Q: What does ωB97X-D3(BJ) give for gaseous Ti(OMe)4(SMe2) (name: (dimethyl sulfide)tetramethoxotitanium)?
A: The zero-point energy correction is 6.693 eV.

Q: What does ωB97X-D3(BJ) give for gaseous Ni(dmae)2 (name: bis(2-dimethylaminoethoxo)nickel)?
A: The zero-point energy correction is 8.012 eV.

Task: estimate the ωB97X-D3(BJ) result for gaseous RhCp(CO)(thf)⁺ (doublet, cation of: carbonyl(cyclopentadienyl)(tetrahydrofuran)rhodium).
Answer: zero-point energy correction 5.814 eV

Q: What does ωB97X-D3(BJ) give for gaseous SnF4(C2H4)⁻ (doublet, in loosely held pieces, anion of: (ethylene)tetrafluorotin)?
A: The zero-point energy correction is 1.595 eV.

Q: What does ωB97X-D3(BJ) give for gaseous YCl3(PMe3) (name: trichloro(trimethylphosphine)yttrium)?
A: The zero-point energy correction is 3.221 eV.

Task: estimate the ωB97X-D3(BJ) result for gaseous Cr(CO)5(OH2)⁺ (doublet, cation of: aquapentacarbonylchromium).
Answer: zero-point energy correction 1.787 eV

Task: estimate the ωB97X-D3(BJ) result for gaseous MnCp(CO)2(PF3)⁺ (doublet, cation of: dicarbonyl(cyclopentadienyl)(trifluorophosphine)manganese).
Answer: zero-point energy correction 3.124 eV

Task: estimate the ωB97X-D3(BJ) result for gaseous Cr(C2H4)(CO)5 (name: pentacarbonyl(ethylene)chromium).
Answer: zero-point energy correction 2.671 eV

Task: estimate the ωB97X-D3(BJ) result for gaseous Zr(NCO)(NMe2)3⁺ (doublet, cation of: tris(dimethylamido)(isocyanato)zirconium).
Answer: zero-point energy correction 7.033 eV

Q: What does ωB97X-D3(BJ) give for gaseous ScCl2(NMe2)⁻ (doublet, anion of: dichloro(dimethylamido)scandium)?
A: The zero-point energy correction is 2.246 eV.

Task: estimate the ωB97X-D3(BJ) result for gaseous Y(NMe2)2(OH) (name: bis(dimethylamido)(hydroxo)yttrium).
Answer: zero-point energy correction 4.750 eV

Q: What does ωB97X-D3(BJ) give for gaseous CoEt(CO)4⁻ (doublet, rearranged, anion of: tetracarbonyl(ethyl)cobalt)?
A: The zero-point energy correction is 2.676 eV.

Q: What does ωB97X-D3(BJ) give for gaseous Sb(NCO)3 (name: tris(isocyanato)antimony)?
A: The zero-point energy correction is 1.097 eV.

Q: What does ωB97X-D3(BJ) give for gaseous PdH(hfac) (name: (hexafluoroacetylacetonato)hydridopalladium)?
A: The zero-point energy correction is 2.080 eV.

Q: What does ωB97X-D3(BJ) give for gaseous Se(NEtMe)2⁺ (doublet, cation of: bis(ethylmethylamido)selenium) (remark: the ion is at best metastable)?
A: The zero-point energy correction is 6.085 eV.